DFT results

crystal; symmetry; system; theory; result
Fe8Co2Si; C2/m; -; PBEsol; formation energy -0.11 eV/atom
La3Bi2Se; P-3m1; (10-10) surface, 11.7 Å film; HSE06; calculated band gap 0.00 eV
Ni2GaS3; Cc; -; r2SCAN; "lattice constant a 6.336 Å; lattice constant b 10.89 Å; lattice constant c 6.267 Å"
tetragonal SrNbIr2Al; #119; tungsten incorporated on the niobium sublattice, 1 out of 5; SG4; density of states within about 0.4 eV of the Fermi level 0.792 states/eV per atom